{"formula": "bare W(110) slab", "case": "surface W atom (bonded to 10 W, and to O of the adsorbate; 0.1 Å above the adsorbate-free surface's top heavy atom) beside intact adsorbed MeOH, θ = 0.88 nm⁻²", "xc": "r2SCAN on r2SCAN+rVV10 geometries", "Bader charge of W (ground state) [e]": 0.22, "Bader charge of W (with the core hole, counting its charge) [e]": -0.35}
{"formula": "2H-WS2", "sg": "P63/mmc", "case": "Se on S's site, 2H polytype, at the measured lattice, charge 0", "xc": "r2SCAN", "Bader charge of W (mean over 3 atoms 2.5 Å from the defect's centre) [e]": 1.30, "Bader charge of S (mean over 6 atoms 3.2 Å from the defect's centre) [e]": -0.68, "Bader charge of S (one atom 3.3 Å from the defect's centre) [e]": -0.69, "Bader charge of S (mean over 3 atoms 3.4 Å from the defect's centre) [e]": -0.69, "Bader charge of W (mean over 2 atoms 4.0 Å from the defect's centre) [e]": 1.35, "Bader charge of S (mean over 2 atoms 4.6 Å from the defect's centre) [e]": -0.68}
{"formula": "cubic CoSi2", "sg": "Fm-3m", "case": "tungsten substitutional on cobalt", "xc": "r2SCAN", "Bader charge of W [e]": -0.22, "magnetic moment of W [μB]": 0.0, "relaxation volume [Å³]": 10.9, "shortest W-Si distance [Å]": 2.38}
{"formula": "one W adatom on free-standing graphene containing a V3 triple vacancy", "case": "where the adatom comes to rest", "xc": "r2SCAN+rVV10", "Bader charge of W [e]": 1.66, "Hirshfeld moment of W [μB]": 1.23, "net spin moment [μB]": 1, "shortest W-C distance [Å]": 2.06}
{"formula": "orthorhombic TiSi2", "sg": "Fddd", "case": "Ti-site W at a (001) planar stacking fault (SF), 1/4[110] translation, with b the shortest axis and c the longest", "xc": "r2SCAN", "Bader charge of W (on the site nearest the fault plane) [e]": 0.14, "distance from W to its nearest atom (on the site nearest the fault plane) [Å]": 2.558, "Bader charge of W (far from the fault) [e]": 0.14, "distance from W to its nearest atom (far from the fault) [Å]": 2.557, "relaxation volume (far from the fault) [Å³]": -3.1}
{"formula": "isolated W atom on a suspended pristine 1H-MoS2 monolayer", "case": "at the global minimum of the potential energy surface", "xc": "r2SCAN+rVV10", "remark": "a lower state that displaces an atom of the sheet isn't counted", "Bader charge of W [e]": 1.12, "net spin moment [μB]": 0}
{"formula": "one W atom on free-standing monolayer 1H-WSe2 with one W vacancy", "case": "in its adsorbed configuration, reached from the upper face", "xc": "r2SCAN+rVV10", "Bader charge of W [e]": 1.18, "Hirshfeld moment of W [μB]": 0.00, "net spin moment [μB]": 0, "shortest W-Se distance [Å]": 2.53, "shortest W-W distance [Å]": 3.30}
{"formula": "orthorhombic-phase Hf0.5Zr0.5O2 layer contacted on both sides by W(001), with oxygen added at 6.0 atoms nm⁻²", "case": "W atom (bonded to 2 O at 1.96 to 2.54 Å and 8 W at 2.68 to 3.30 Å; in the electrode's outer plane that the polarization points towards) in a stack", "xc": "r2SCAN", "remark": "one small model of the interface; the stack has a lower, rebuilt form", "Bader charge of W (ground state) [e]": 0.57}